Simulation summary

crystal & space group & case & measured & theory & remark & result \\
\hline
Sc5CSe4 & I4/m & - & - & GAM & - & average DOS within approximately ±0.4 eV of the Fermi level 0.487 states/eV per atom \\
Al$_8$Co$_3$Cu$_3$ & P-1 & neutral Co monovacancy (13-fold site), calculated in a cell of 28 atoms & - & HSE06 hybrid DFT & doubtful: the average over energy may be far from the value at the Fermi level itself, and can even change the other way & average DOS within approximately ±0.4 eV of the Fermi level 0.266 states/eV per atom \\
ZnCdSe4 & P21/c & - & - & DFT (PBEsol) & - & electron effective mass m* 0.27 mₑ \\
Ag2CuSn & Pmmn & (100) surface, 4.6 Å film & - & r2SCAN meta-GGA & - & work function Φ 4.46 eV \\
CaGaInPd$_2$ & P4/nmm & (100) slab, 4.3 Å thick film & - & HSE06 hybrid DFT & doubtful & work function Φ 3.76 eV \\
HfTiInN & P-3m1 & Nb substituting for Ti, 1 in 8 & - & r2SCAN meta-GGA & - & unit-cell edge length a 3.175 Å; lattice parameter c 14.36 Å; average distance from the dopant site to its 3 nearest neighbors 2.188 Å; relative variation of the volume per atom 0.594 % \\
Zr2TaS6 & - & neutral Ta-on-Zr antisite in a sheet, 27-atom cell & - & DFT (PBEsol) & doubtful: this method may have relaxed the cell to another structure than the given one & work function Φ 5.27 eV \\
barium zirconate & I4/mcm & C incorporated on the O sublattice (6-fold site), x_C = 4.17% & - & r2SCAN meta-GGA & - & unit-cell edge length a 5.935 Å; lattice parameter c 8.545 Å; average distance from the dopant site to its 2 nearest neighbors 2.271 Å; relative variation of the volume per atom 1.234 % \\
AuBa$_2$ & I4/mcm & (100) slab, 7.8 Å thick film & - & HSE06 hybrid DFT & doubtful: it includes the strain energy of another functional's geometry & E$_{surf}$ 0.17 J/m^2 \\
Cu$_2$MgS$_3$SeSi & Cm & - & - & HSE06 hybrid DFT & - & computed largest gap near E$_F$ 2.682 eV; computed E$_{LUMO}$ − E$_{HOMO}$ 2.682 eV \\
Mn$_6$MoTi$_5$ & - & (001) slab, ≈12-Å-thick layer, film plane {110} in the underlying cubic frame & - & r2SCAN meta-GGA & doubtful & magnetic moment 0.53 μB per atom \\
H$_2$O$_{13}$Ti$_6$ & C2/m & neutral Ti monovacancy (site 2 of 3), supercell size: 42 atoms, reference: pure elements & - & GAM & doubtful: it includes the strain energy of another functional's geometry & E$_f$ 13.71 eV \\
MoPt$_7$ & I4/mmm & - & - & HSE06 hybrid DFT & - & average DOS within approximately ±0.4 eV of the Fermi level 0.857 states/eV per atom \\
Ge$_5$La$_8$Sb & I-4 & - & - & r2SCAN meta-GGA & - & unit-cell edge length a 9.472 Å; lattice parameter c 9.412 Å \\
hexagonal yttrium disilicide & - & As incorporated on the Si sublattice, x_As = 4.17% & - & HSE06 hybrid DFT & - & average DOS within approximately ±0.4 eV of the Fermi level 0.426 states/eV per atom \\
baddeleyite-type NOTa & - & - & band gap 2.5 eV (approximate value) & HSE06 hybrid DFT & - & computed largest gap near E$_F$ 3.172 eV; computed E$_{LUMO}$ − E$_{HOMO}$ 3.172 eV \\
Ir$_4$Ru & I4/m & (100) slab, 15.1 Å thick film & - & r2SCAN meta-GGA & - & mean nearest-neighbour distance 2.648 Å; slab thickness between the outermost nuclei 14.21 Å; shortest interatomic distance d$_{min}$ 2.593 Å \\
S$_2$Se$_2$TaW & - & two-dimensional crystal & - & DFT (PBEsol) & doubtful & work function Φ 5.73 eV \\
Cd$_2$Se$_2$Te$_3$Zn$_3$ & Cm & (010) slab, 6.4 Å thick film & - & DFT (PBEsol) & - & electron affinity χ 3.73 eV \\
bcc molybdenum & - & substitutional Sc, 1/32 substitution & - & DFT (PBEsol) & doubtful & average DOS within approximately ±0.4 eV of the Fermi level 0.599 states/eV per atom \\
Ge$_3$SiTiW & C2 & (100) slab, 8.4 Å thick film & - & MGGAC & - & work function Φ 4.71 eV \\
silicon disulfide & C2 & Al incorporated on the Si sublattice (site 1 of 2), 1/16 substitution & - & r2SCAN meta-GGA & - & unit-cell edge length a 18.81 Å; b 5.179 Å; lattice parameter c 5.587 Å; average distance from the dopant site to its 4 nearest neighbors 2.266 Å; relative variation of the volume per atom 0.381 % \\
AgBiBr$_2$S & Cmcm & neutral Ag monovacancy, supercell size: 30 atoms, reference: pure elements & - & rVV10 & - & E$_f$ 0.63 eV \\
CoY$_2$Zn & Fm-3m & - & - & MACE-MPA-0 (machine-learned potential) & - & bulk modulus B$_0$ 74 GPa \\
CoMn$_5$Ni$_4$ & P4/m & - & - & DFT (PBEsol) & - & magnetic moment 2.21 μB per atom \\
CaCdO$_6$TeZn & R3 & - & - & TASK & - & hole eff. mass (directional harmonic avg.) 2.686 mₑ \\
niobium ditelluride & P6$_3$/mmc & two-dimensional crystal, 1 monolayer & bulk NbTe2 (phase not stated): band gap 0 eV (metallic, no gap) & r2SCAN+D3(BJ) & - & computed bandgap 0.00 eV \\
AlCNbW & P-3m1 & Ge incorporated on the Al sublattice, 1/8 substitution & - & optB86b-vdW & - & average DOS within approximately ±0.4 eV of the Fermi level 0.451 states/eV per atom \\
Hf2PtSe3Te3 & Cm & sheet, 1 layer & - & vdW-DF2 & doubtful: the cells may differ in a second way, such as a distortion that only some of them made, so their differences needn't come from the stated change & ionization potential 5.08 eV \\
ZrWO4 & I41/amd & - & - & PET-OMAD-S (machine-learned potential) & without LO-TO splitting & highest optical phonon frequency at Γ 619 1/cm \\
Co$_6$HfZn$_5$ & - & (010) slab, ~12 Å slab cut parallel to {110} of the cubic parent structure, with Hg occupying the outermost Zn sites & - & DFT (PBEsol) & - & average DOS within approximately ±0.2 eV of the Fermi level 0.987 states/eV per atom; spin polarisation of the electronic states near the Fermi level -52.36 %; highest spin moment of any atom 1.217 μB \\
Rh$_2$Ta$_3$V$_3$ & R32 & neutral antisite Ta on the Rh sublattice, calculated in a cell of 32 atoms & - & HSE06 hybrid DFT & - & average DOS within approximately ±0.4 eV of the Fermi level 0.549 states/eV per atom \\